Calculated properties

| Formula | Symmetry | System | Theory | Result |
|---|---|---|---|---|
| WVSe₄ | - | 2D sheet, at the lattice parameters of WMoSe₄ | PBE | mean distance to the nearest neighbour 2.516 Å; height between the outermost atoms 3.292 Å; mean distance from the V site to its 6 nearest neighbours 2.511 Å |
| Sr₂AlNbO₆ | P4/mmm | [100] axis strained by +1.5%, remaining dimensions unchanged | r2SCAN | mean distance to the nearest neighbour 2.089 Å; shortest distance from O to its first shell of neighbours 1.941 Å; longest distance from O to its first shell of neighbours 1.995 Å |
| Pd₃Au₃Sn₂ | Pmm2 | at the lattice parameters of Pd₃Cu₃Sn₂ | PBEsol | mean distance to the nearest neighbour 2.699 Å; mean distance from the Au site to its 12 nearest neighbours 2.765 Å |
| magnesiochromite (MgCr₂O₄) | - | at the lattice parameters of MgTi₂O₄ | PBEsol | mean distance to the nearest neighbour 2.006 Å; mean distance from the Cr site to its 6 nearest neighbours 2.005 Å |